DFT results

crystal, space group, case, functional, remark, result
Pd4Au5, I4/mmm, -, SevenNet-0 (machine-learned potential), -, min. optical phonon freq. at Γ (imag. as negative) 59.66 cm-1
MgZn5S6, C222, -3% uniaxial strain along [001], DFT (r2SCAN), -, optical absorption threshold at 10 per micron 4.266 eV; reflectance at 589 nm 17.23 %; index of refraction at 589 nm 2.419; extinction coefficient at 589 nm 0.000; index of refraction at 193 nm 3.055
Ti2Se3Te, P-6m2, -, HSE06+D3(BJ), -, electronic DOS in a window of about ±0.4 eV centered on the Fermi energy 0.270 states/eV per atom
Ca2Cu2Cr2TeS5, Pm, -, PBEsol+SOC, -, maximum site-projected spin moment 2.950 μB; maximum absolute m_orb over all atomic sites 0.017 μB
Nb2CoAl3, R-3m, -, DFT (r2SCAN), -, formation energy -0.46 eV/atom
V3Hf3GeSi2, P-62m, -, PET-OMat-S (machine-learned potential), -, formation energy -0.24 eV/atom
C10H24Cu2N4O8, P-1, at 2 GPa, r2SCAN+D3(BJ), not the ground state, unit-cell parameter a 5.909 Å; crystal density 2.070 g/cc; average distance from each atom to its closest neighbor 1.179 Å; minimum first-shell distance around O 1.226 Å; d_max from O to its first coordination shell 1.418 Å; volume change -8.302 %
CuNb, Pm-3m, -, DFT (PBEsol), -, computed energy band gap 0.00 eV
YHfGe, P4/nmm, at the lattice parameters of YTiGe, DFT (r2SCAN), -, B0 125 GPa
Al5Sb3Se3, Pmm2, "+2.4% uniaxial strain along [010], other dimensions held", SevenNet-l3i5 (machine-learned potential), -, strain-induced change in total energy 3.206 meV per atom; σ_uniaxial (tensile > 0) 1.416 GPa
MoTlOF2, Imma, Imma order, DFT (r2SCAN), doubtful: it includes the strain energy of another functional's geometry, total energy with respect to the P4/mmm-ordered phase -36.87 meV per atom
CsAlS2, C2/c, at the lattice parameters of CsAlSe2, PBEsol+D3(BJ), doubtful, harmonic mean of the directional hole effective masses 2.594 mₑ
AlS, P63/mmc, -, DFT-LDA, -, effective mass of electrons 0.51 mₑ
Y5Ti3Sb8, R-3m, -, DFT (r2SCAN), -, atomic volume 26.6 Å3/atom
Hf2Mn3Ru, R-3m, -, DFT (PBEsol), -, net spin moment 0.39 μB per atom
Pb2Zn3S5, R3m, at 6 GPa, DFT (PBEsol), -, atomic volume 21.9 Å3/atom
FePd4Ni4, C2/m, under biaxial strain of +2% in the (100) plane, SevenNet-l3i5 (machine-learned potential), -, atomic volume 13.3 Å3/atom
FeNiAs, P-62m, 120° magnetic order, DFT (PBEsol), -, net spin moment 0.00 μB per atom
GeSn11, P31m, -, DFT (PBEsol), -, atomic volume 33.7 Å3/atom
C10Br8, P21/c, -, SG4, -, computed lowest direct bandgap 1.977 eV
Pd4In3Sn3, P-1, -, DFT (PBEsol), -, computed energy band gap 0.00 eV
Hg2Be3SSe4, R3m, -, SCAN+rVV10, doubtful: it includes the strain energy of another functional's geometry, formation energy -0.56 eV/atom
SrPtCuGe2, I-4m2, -, MACE-MPA-0 (machine-learned potential), -, min. optical phonon freq. at Γ (imag. as negative) 21.82 cm-1
Co2Ni3PtGe6, Pm, -, DFT (PBEsol), -, electronic DOS in a window of about ±0.4 eV centered on the Fermi energy 0.351 states/eV per atom
ZrNbCAs, P3m1, -, DFT (PBEsol), -, electronic DOS in a window of about ±0.4 eV centered on the Fermi energy 0.321 states/eV per atom
SrMg6Al2, P4/mmm, under biaxial strain of -0.75% in the (001) plane, DFT (PBEsol), doubtful, electronic DOS in a window of about ±0.2 eV centered on the Fermi energy 0.392 states/eV per atom
Cd3PdGa3Sn2, P-62m, -, PET-MAD-S 1.6 (machine-learned potential), -, c44 11.03 GPa; Poisson's ratio (Hill) 0.467
RbBaCl3, P4/mbm, -, DFT (PBEsol), -, computed lowest direct bandgap 4.522 eV
Cs2CeCl6, P-3m1, -, DFT (r2SCAN), -, computed energy band gap 1.84 eV
MoAu2, P6/mmm, -, EAM (force field), without LO-TO splitting, highest-frequency Γ mode without LO–TO splitting 148 cm-1
Ti6PtIn, Pm-3, at 1.5 GPa, rev-vdW-DF2, -, atomic volume 16.5 Å3/atom
Sb4Te3, R-3m, -1.2% uniaxial strain along [0001], rev-vdW-DF2, -, strain-induced change in total energy 0.502 meV per atom; σ_uniaxial (tensile > 0) -0.409 GPa